Simulation summary

HSE06 gives cubic InP [F$\bar{4}$3m, No. 216] (+1% uniaxial strain parallel to [111]) a calculated E$_g$^dir of 1.267 eV. When unstrained InP (zincblende, F-43m) is measured, the band gap is 1.41 eV (0 K).